First-principles data

compound  symmetry  system  functional  remark  result  expt.
MgCd3O4  Amm2  (010) surface, 8.6 Å film  DFT-LDA  -  computed band-gap energy 0.72 eV  -
anti-CdI2-type Ti2O  P-3m1  (11-20) surface, 7.4 Å film  DFT-LDA  -  workfunction 3.42 eV  -
Ni2InBi  Pmn21  (100) surface, 4.0 Å film  PW91  doubtful: it includes the strain energy of another functional's geometry  surface energy γ 0.76 J/m^2  -
rock-salt PbTe  Fm-3m  -  HSE06@PBE  -  computed largest energy gap near the Fermi level 1.001 eV; computed energy separation between the highest filled and lowest empty states 1.001 eV  band gap = 0.31 eV (direct)
hafnium zirconate(110) surface  I4_1/a, no. 88  7.1 Å film  MACE-MPA-0 (machine-learned potential)  -  surface energy γ 0.89 J/m^2  -
BaYAs  I4/mmm  (100) surface, 6.7 Å film  PET-OMat-S (machine-learned potential)  -  surface energy γ 0.12 J/m^2  -
Pb2SeSO6  Pm, no. 6  -  optB88-vdW  -  ΔHf -1.21 eV per atom  -
Ga2In3AsSb4  R3m, no. 160  -  DFT (PBE)  -  a-axis length 4.515 Å; c 55.27 Å; ρ_calc 5.340 g/cm^3; mean NN distance 2.705 Å; shortest interatomic distance 2.499 Å  -
Ti2HfN2O(110) surface  I4mm, no. 107  4.3 Å film  DFT (PBEsol)  -  surface energy γ 1.35 J/m^2  -
Cu4SbAs  P4mm, no. 99  As-site Si, 1 in 4  DFT (PBEsol)  -  N(E) within ~0.4 eV of EF 0.296 states/eV per atom  -
Pb3SSe2(010) surface  Immm, no. 71  6.0 Å film  PBE0@PBE  -  E_vac − E_CBM 2.50 eV  -
chalcopyrite CuInS2  I-42d  Sc substituting for In, 1 in 8  DFT (PBE)  -  a-axis length 5.570 Å; c 11.23 Å; average nearest-neighbor distance at the 4-coordinate dopant site 2.478 Å; relative variation of the volume per atom -0.417 %  -
Al2CuO2S2  Imma, no. 74  S-site Cl, 1 in 8  DFT (PBEsol)  -  a-axis length 5.987 Å; lattice parameter b 7.058 Å; c 8.535 Å; average nearest-neighbor distance at the 5-coordinate dopant site 2.509 Å; relative variation of the volume per atom -0.042 %  -
MgZn5O6  Cm  -  DFT (PBE)  -  bulk modulus B0 126 GPa  -
W3NbS4Se4  P3m1, no. 156  -  DFT-LDA  -  N(E) within ~0.4 eV of EF 0.202 states/eV per atom  -
ZnMgGeSiO6  R3, no. 146  -  MACE-MPA-0 (machine-learned potential)  -  atomic volume 9.7 Å3/atom  -